Calculated properties

## adsorbed HCOOH on Mo(321) (cyclopentadienyl precoverage 2.4 nm⁻²), 1.67 nm² of surface per periodic cell
rev-vdW-DF2 results
remark: this method missed its lab check on clean surfaces; the layer has a lower arrangement that the search missed
Ead (negative = bound): -1.63 eV

## CoH(PF3)4* on Co/Si-terminated CoSi2(110)
r²SCAN+rVV10//rev-vdW-DF2 results
remark: the same calculation in rev-vdW-DF2 missed its lab check
Ead (negative = bound): -0.65 eV
E_form using solid Co and HF, PH3 and H2 gases as references: -9.08 eV

## N2O adsorbed on Ru(0001) precovered with 5.9 CH3 per nm², 1.02 nm² cell
RPBE//rev-vdW-DF2 results
remark: the same calculation in rev-vdW-DF2 missed its lab check on clean surfaces
Ead (negative = bound): -0.21 eV

## HCHO adsorbed on Rh(111) precovered with 11.9 F per nm², 1.01 nm² cell
rev-vdW-DF2 results
remark: this method missed its lab check on clean surfaces
Ead (negative = bound): -1.22 eV
ΔE_ads relative to the clean surface (positive = weaker adsorption): -0.09 eV

## H2O2 on the (0001) surface of θ-TaN with a full NH layer in the positions of the next N, adsorbed as the whole molecule, 1.12 per square nanometre
r²SCAN+rVV10 results
remark: not checked against measurements; an idealized termination
energy of adsorption, negative when adsorption is favorable: -0.47 eV

## SiH3CH3 adsorbed on Si-terminated C54-TiSi2(111) precovered with 4.4 CH3CH(CH3)O per nm², 1.36 nm² cell
rev-vdW-DF2 results
remark: this method missed its lab check on clean surfaces; the surface itself rearranges; the layer rearranges into a lower form than its reference; an adsorbed state may be short-lived; the search may have missed a lower arrangement of the layer
Ead (negative = bound): -0.20 eV

## adsorption system of CHF3 on hydroxylated HfO2(001) (monoclinic phase), 7.6 bridging OH nm^-2, adsorbed as the whole molecule, 0.95 per square nanometre
HSE06-D3//r²SCAN+rVV10 results
remark: not checked against measurements
energy of adsorption, negative when adsorption is favorable: -0.37 eV

## H2/Al-terminated Al3Ta(110) with an I precoverage of 2.9 nm⁻², 1.4 nm² of surface per periodic cell
optB88-vdW//rev-vdW-DF2 results
remark: the same calculation in rev-vdW-DF2 missed its lab check on clean surfaces
Ead (negative = bound): -0.08 eV
ΔE_ads relative to the clean surface (positive = weaker adsorption): -0.01 eV

## GaEt3 adsorbed on Ge(100)-(2×1), with one Cl on each dimer atom, adsorbed as the whole molecule, 0.78 per square nanometre
rev-vdW-DF2//r²SCAN+rVV10 results
remark: not checked against measurements; at best metastable, as a reacted form is lower in r2SCAN+rVV10
energy of adsorption, negative when adsorption is favorable: -0.47 eV

## O2 on GaAs(110) with every top Ga capped by one OH and every top As capped by one H, adsorbed as the whole molecule, 0.74 per square nanometre
HSE06-D3//r²SCAN+rVV10 results
remark: not checked against measurements; the surface is metastable, as it has a lower form; a bond of the surface opens
energy of adsorption, negative when adsorption is favorable: -0.21 eV

## SiH3Cl on CH3O-covered, Si-terminated NbSi2(10-12) (CH3O coverage 7.8 nm⁻²), 1.53 nm² of surface per periodic cell
r²SCAN+rVV10//rev-vdW-DF2 results
remark: the same calculation in rev-vdW-DF2 missed its lab check on clean surfaces; the surface itself rearranges; an adsorbed state may be short-lived; it may split as it lands
Ead (negative = bound): -0.25 eV

## Al(hfac)I2 adsorbed on Al/Cu-terminated η2-CuAl(001) (axes b < c < a), hfac: hexafluoroacetylacetonate
RPBE//rev-vdW-DF2 results
remark: the same calculation in rev-vdW-DF2 missed its lab check
Ead (negative = bound): -0.79 eV
ΔE_form vs. solid Al and gaseous HI, H2O, CH4, HF, H2: 7.18 eV

## Cl adatom on Co/Si-terminated CoSi(100) with 6.8 CH3 per nm² preadsorbed, 1.17 nm² of surface per periodic cell
optB88-vdW//rev-vdW-DF2 results
remark: the same calculation in rev-vdW-DF2 missed its lab check on clean surfaces
Ead (negative = bound): -3.09 eV
ΔE_ads relative to the clean surface (positive = weaker adsorption): 0.32 eV

## CO2 adsorbed on Al-terminated D023-ZrAl3(110)
r²SCAN+rVV10//rev-vdW-DF2 results
remark: the same calculation in rev-vdW-DF2 missed its lab check
Ead (negative = bound): -1.05 eV
formation energy relative to H2O(g), CH4(g) and H2(g): 1.27 eV

## NO adsorbed on GaN(0001) with OH on 3/4 of the top Ga atoms and H2O on the remaining 1/4, adsorbed as the whole molecule, 0.95 per square nanometre
HSE06-D3//r²SCAN+rVV10 results
remark: not checked against measurements; the slab has an unscreened polarization field; the surface is metastable, as it has a lower form
energy of adsorption, negative when adsorption is favorable: -0.18 eV

## CHF3 on the hydroxylated (111) surface of cubic bixbyite In2O3, 3.4 bridging OH nm⁻², adsorbed as the whole molecule, 0.56 per square nanometre
rev-vdW-DF2//r²SCAN+rVV10 results
remark: not checked against measurements
energy of adsorption, negative when adsorption is favorable: -0.41 eV